## amorphous Si$_{28}$B$_{6}$P$_{4}$O$_{75}$ (BPSG, 3 B : 2 P : 14 Si), one H2 molecule, most stable site in a single supercell, center 2.75 Å from the nearest unperturbed host atom, shortest guest–host distance d(H–O) = 2.51 Å
r²SCAN on r²SCAN+rVV10 geometries results
remark: not checked against measurements; the glass is a bond-switching model
energy of solution from the gas phase (negative if energetically favourable): -0.06 eV

## CNH$_{2}$* → CNH* + H* on the Al-terminated θ-CuAl$_{2}$(001) surface
optB88-vdW//rev-vdW-DF2 results
remark: not checked against measurements
ΔE$_{rxn}$ (species adsorbed separately): 0.00 eV

## gaseous BH2Et⁺, doublet, cation of: ethylborane
ωB97X-D3(BJ) results
E$_{ZPE}$: 2.261 eV

## hexagonal TaN (space group P-6m2, hexagonal), WC-type phase, under pure shear stress on (0001) along [2-1-10]
DFT-r2SCAN results
remark: past the first instability in r2SCAN
strain along the plane normal under 17.5% shear: 1.4 %
strain along the plane normal under 21% shear: 2.0 %
strain along the plane normal under 24.5% shear: 2.6 %
strain along the plane normal under 28% shear: 3.2 %
strain along the plane normal under 31.5% shear: 3.7 %

## H atom elimination from GaH$_{2}$(OH) upon gas-phase electron capture to leave the GaH(OH)⁻ anion
B2GP-PLYP-D3(BJ)//ωB97X-D3(BJ) results
remark: not checked against measurements
thermochemical reaction threshold ΔE(0 K): 1.95 eV

## 4H-SiC (space group P63mc), N on C's site next to a vacancy of Si, 4H polytype, charge -2, spin 1/2, on the hexagonal site of C and the quasi-cubic site of Si, about C1 symmetry, nucleus: Si with 4 C at 1.83 to 1.90 Å, 1.83 Å from the atom with the most spin, the higher in isotropic coupling's size of 2 such
DFT-HSE06 results
remark: the isotropic part lacks core polarization
isotropic part of the ²⁹Si hyperfine tensor: 32.9 MHz
²⁹Si dipolar hyperfine coupling T (A∥ = a$_{iso}$ + 2T): 0.65 MHz

## phosphorus–strontium neutral-atom pair in isolation, head-on impact, CM-frame energies, lowest electronic state obtained
scalar-relativistic ωB97M-V results
remark: not checked against measurements
minimum approach distance at an energy of 1000 eV: 0.523 Å
minimum approach distance at an energy of 3000 eV: 0.3459 Å

## 5-layer stack of MoS2 in AbA CaC AbA BcB CaC stacking, stacking listed bottom to top, anions in uppercase
DFT (LDA) results
remark: not checked against measurements
vdW gap d$_{vdW}$ between layers 1 and 2 from the bottom (atomic plane to atomic plane): 2.891 Å
vdW gap d$_{vdW}$ between layers 2 and 3 from the bottom (atomic plane to atomic plane): 2.900 Å
vdW gap d$_{vdW}$ between layers 3 and 4 from the bottom (atomic plane to atomic plane): 2.898 Å
vdW gap d$_{vdW}$ between layers 4 and 5 from the bottom (atomic plane to atomic plane): 2.890 Å

## theta-Al$_{2}$O$_{3}$ (space group C2/m, monoclinic), pair made of nitrogen at the oxygen position and an aluminum-site vacancy, charge +3, at a 3-fold site of O, Cs symmetry, local vibrational mode: the highest of 2
DFT-r2SCAN results
kinetic energy distribution (KED) fraction for the N atom in the defect: 0.71
KE(O)/KE(mode) for O at 1.33 Å from defect N (higher ratio of 2 such atoms): 0.12
mode kinetic energy fraction on O at 1.33 Å from the defect N atom (lower value of 2 such neighbors): 0.11

## monoclinic HfO$_{2}$, iron at an interstitial site, charge +2, spin 2, about Ci symmetry, nucleus: O with 4 Hf at 2.17 to 2.28 Å, 2.57 Å from the atom with the most spin, mean of 2 alike
DFT-HSE06 results
isotropic ¹⁷O hyperfine constant A$_{iso}$: -3.99 MHz
anisotropic ¹⁷O hyperfine coupling constant b (A∥ = a + 2b): -1.43 MHz
site spin magnetisation (Voronoi-cell integration): 0.023 electrons
site-projected net spin of s character (PAW sphere): 0.002 electrons
p contribution to the site's PAW-sphere spin magnetisation: 0.019 electrons

## gas-phase dissociative ionization e⁻ + GeH2(iBu) → GeH(iBu)⁺ + H + 2 e⁻
B2GP-PLYP-D3(BJ)//ωB97X-D3(BJ) results
remark: not checked against measurements
thermochemical reaction threshold ΔE(0 K): 10.17 eV

## bare Ru(0001) slab, isopropoxodimethylaluminium adsorbed on a full inhibitor layer of (dimethylamino)trimethylsilane (bound by SiMe3(NMe2) → SiC5H14N* + ½ H2; 1.9 per nm²), less one molecule per cell,, 1.57 nm² periodic slab model
r²SCAN+rVV10 results
remark: not checked against measurements
non-dissociative adsorption energy (negative if bound): -2.30 eV

## O-terminated TiN(111) (1 ML of O on the sites of the next N layer, with H on one third of the O atoms), O atom (in ClMoO2; bonded to Mo; accepting an H bond from O; one of 2 alike) of the adsorbed product of the step O-H* + MoO2Cl2 → O-MoO2Cl* + HCl, surface coverage 1.08 nm⁻²
r²SCAN ΔSCF on r²SCAN+rVV10 geometries results
remark: not checked against measurements; an idealized termination; the product may have lower forms
O 1s binding energy shift relative to O bonded to Mo in gas-phase MoO$_{2}$Cl$_{2}$ (work function of the adsorbate-free surface added): -4.50 eV
initial-state term of ΔE$_{B}$(O 1s) relative to O attached to Mo in MoO$_{2}$Cl$_{2}$ gas, after adding the work function Φ of the adsorbate-free surface: -1.48 eV
final-state relaxation contribution to the O 1s chemical shift from oxygen bonded to molybdenum in the free MoO$_{2}$Cl$_{2}$ molecule, vacuum-referenced by adding the adsorbate-free surface's work function: -3.02 eV

## amorphous In-Zn oxide (In:Zn = 1:3), In atom (neighbours O at 2.12, 2.12, 2.16, 2.25, 2.36 and 2.41 Å; nearest metal In at 3.33 Å; 2.87 Å from the defect) at interstitial H (charge 0; as H on metal; nearest metals Zn at 1.7 Å, Zn at 1.8 Å, Zn at 2.8 Å, Zn at 2.9 Å and In at 2.9 Å)
DFT-r2SCAN results
remark: a learned potential made the glass; the structure isn't a minimum in HSE06; this form is never the stable one in HSE06
spin-up minus spin-down s-electron count in the atomic PAW sphere: -0.001 electrons
p spin population ρ$_{p}$ inside the atom's PAW sphere: -0.002 electrons
local d spin magnetization in the PAW sphere: 0.000 electrons

## free-standing (110) slab of tetragonal (P42/nmc) ZrO$_{2}$ with 2 cation layers, indices based on a 3.6 × 3.6 × 5.2 Å unit cell, bare surfaces, symmetry preserved
one-shot HSE06 on r²SCAN+rVV10 orbitals and geometries results
remark: not checked against measurements; keeps its phase only while its symmetry is held; the k-mesh can miss a band edge
ionization energy averaged over both surfaces: 6.79 eV
χ (mean of both faces): 3.25 eV
calculated band-gap energy (counting any surface states): 3.54 eV

## zinc-blende InP, beryllium at the indium position, net charge -1 per defect, number density 1 x 10^20/cm^3, scattering by free charge carriers excluded
PBEsol (partly with r²SCAN force constants) + T-matrix and Boltzmann transport results
remark: the same calculation in r2SCAN missed its lab check on dopants that give free carriers; the defect's scattering is probably a little low
LTC at 300 K with the defect modelled solely by changes in interatomic force constants: 34.0 W/m-K

## CH$_{2}$CH$_{2}$CH$_{2}$CHCH ring adsorbed on Mo(110)
rev-vdW-DF2 results
nearest surface Mo distance from adsorbate C: 2.18 Å
nearest surface Mo distance from adsorbate H: 1.99 Å
maximum C–H bond distance in the adsorbate: 1.16 Å
max. C-C bond length (adsorbate): 1.55 Å

## bare Si(100), with buckled dimers (p(2×2)), C atom (bonded to 3 H and Si; one of 3 alike) of intact adsorbed SiMe3Cl, coverage 0.85 per nm²
PBEsol ΔSCF on r²SCAN+rVV10 geometries results
remark: its lab check passed, but had no case like this; at best metastable, as a reacted form is lower
carbon 1s ionisation energy referred to the adsorbate-free surface's vacuum level after calibration against a single measured line: 289.83 eV

## β-Si$_{3}$N$_{4}$(0001) (6.0 NH$_{2}$/nm², 6.0 NH/nm²), F atom (bonded to N of the surface) of reacted F2 (split into FH2N (with NH2 from the slab, with no bond to the surface) and F (on Si)), surface coverage 0.67 nm⁻²
PBEsol ΔSCF on r²SCAN+rVV10 geometries results
remark: its lab check passed, but had no case like this; other products may be lower; less sure, as electrons probably drifted into a level that the hole pulls down
fluorine 1s ionisation energy referred to the adsorbate-free surface's vacuum level after calibration against a single measured line: 690.44 eV

## MoOI$_{2}$/t-MoSi$_{2}$(112) (Si-terminated)
rev-vdW-DF2 results
remark: this method missed its lab check on binding energies; some starts fell apart, so it may be short-lived
free energy of adsorption with harmonic vibrational contributions at 200 °C and 10 Pa: -3.04 eV
free energy of adsorption with harmonic vibrational contributions at 300 °C and 10 Pa: -2.73 eV
free energy of adsorption with harmonic vibrational contributions at 400 °C and 10 Pa: -2.42 eV

## gaseous MgCp(NHMe)⁺, doublet, cation of: (cyclopentadienyl)(methylamido)magnesium
ωB97X-D3(BJ) results
E$_{ZPE}$: 3.733 eV

## a-InGaZnO (In:Ga:Zn = 1:2:1), O atom (bonded to 1 In, 2 Ga and 1 Zn; 3.02 Å from the defect) at interstitial H (charge +1; as a hydroxyl; nearest metals Zn at 2.4 Å, Zn at 2.5 Å, Zn at 2.7 Å, Ga at 3.1 Å and Ga at 3.1 Å)
DFT-r2SCAN results
remark: not checked against measurements; a learned potential made the glass; without the cell's charged background, about 0.2 eV higher per unit of positive charge; with the core hole its sign may differ
initial-state O 1s core-level shift (CLS) from the mean O binding energy in the defect-free film: 0.66 eV
O 1s binding energy shift without final-state effects, relative to the same atom in the absence of the defect: 0.04 eV

## amorphous GaZnO_x (Ga/Zn = 1/2), O atom (of a hydroxyl; neighbours Ga at 1.89 Å (which has 4 O), Ga at 2.05 Å (5 O); H at 1.008 Å; 1.01 Å from the defect) at interstitial H (charge -1; as a hydroxyl; nearest metals Ga at 2.3 Å, Ga at 2.5 Å, Ga at 2.6 Å, Zn at 3.1 Å and Zn at 3.1 Å)
HSE06 ΔSCF on r²SCAN geometries results
remark: a learned potential made the glass; metals trap two of the electrons, and in HSE06 such forms are almost never as stable as charge +1; without the cell's charged background, about 0.2 eV higher per unit of positive charge
core-electron binding energy shift ΔCEBE of O 1s from the O mean in the defect-free film: 1.32 eV

## 0.25 ML O(fcc)/Ir(111)-(2×2), F atom (bonded to Ir of the surface; accepting an H bond from O) of reacted HF (split into F (on Ir) and H (on O)), surface coverage 0.98 nm⁻²
PBEsol ΔSCF on r²SCAN+rVV10 geometries results
remark: not checked against measurements; other products may be lower
F 1s binding energy shift relative to F bonded to H in gas-phase HF (work function of the adsorbate-free surface added): -5.93 eV

## tin–lanthanum neutral-atom pair in isolation, best candidate found for the electronic ground state
scalar-relativistic r²SCAN results
excitation energy from the lowest to the next electron configuration found at 2.6 Å: 0.20 eV

## the reaction C2H2* → 2 CH* on Co(0001)
harmonic transition-state theory on r²SCAN+rVV10//rev-vdW-DF2 results
remark: the same calculation in rev-vdW-DF2 missed its lab check on barriers
log10 of the forward rate constant in s⁻¹ at 200 °C: -3.4
log10 of the forward rate constant in s⁻¹ at 300 °C: -0.5
log10 of the forward rate constant in s⁻¹ at 400 °C: 1.6
common logarithm of the rate constant of the back reaction in s⁻¹ per site, at 300 °C and unit coverages: 9.0
log10 of the reaction probability per incident gas molecule at 300 °C: 0.0

## gas-phase dissociative electron attachment e⁻ + SnH2Et2 → SnHEt2 + H⁻
ωB97M-V//ωB97X-D3(BJ) results
remark: not checked against measurements
thermochemical reaction threshold ΔE(0 K): 2.46 eV

## binding of SO$_{4}$²⁻ to [Cu(H$_{2}$O)$_{6}$]²⁺ yielding [Cu(SO$_{4}$)(H$_{2}$O)$_{5}$] + H$_{2}$O in aqueous solution, ligand, in any protonation state: sulfate
LC-ωPBE-D3(BJ)/SMD//B3LYP-D4 with no outer waters results
remark: the same calculation in ωB97M-V/SMD missed its lab check; the method's mean absolute error on like measurements is 8.8 log units
log K for binding at 25 °C: 12.1

## gas-phase reaction InH2(iBu) → InH + isobutane
transition-state theory on ωB97M-V//PBE0-D3(BJ) results
remark: not checked against measurements; unsure, as CCSD(T) disagrees
log10 of the first-order rate coefficient at the high-pressure limit, in s⁻¹, at 200 °C: -12.1
log10 of the first-order rate coefficient at the high-pressure limit, in s⁻¹, at 300 °C: -7.7
log10 of the first-order rate coefficient at the high-pressure limit, in s⁻¹, at 400 °C: -4.5

## gas-phase ion-pair formation e⁻ + SiMeI2 → SiMeI⁺ + I⁻ + e⁻
r²SCAN-D4//ωB97X-D3(BJ) results
remark: not checked against measurements
thermochemical reaction threshold ΔE(0 K): 7.24 eV

## amorphous WO3 with 4.1 OH per nm² (a model of tungsten's native oxide), MoCl5 adsorbed on a full inhibitor layer of (dimethylamino)trimethylsilane (bound by SiMe3(NMe2) + H* → SiC3H9* + C2H7N; 2.7 per nm²), less one molecule per cell,, 1.46 nm² cell, gas at 10 Pa
transition-state theory on rev-vdW-DF2//r²SCAN+rVV10 results
remark: not checked against measurements; one patch of a glass that a learned potential made; with estimated vibrations
log10(equilibrium coverage) of the molecularly adsorbed species at 400 °C, as a fraction of sites and with reactions neglected: -8.6

## the gas-phase dissociative ionization e⁻ + PH2(NH2) → PH(NH2)⁺ + H + 2 e⁻
ωB97M-V//ωB97X-D3(BJ) results
remark: not checked against measurements
thermochemical reaction threshold ΔE(0 K): 10.47 eV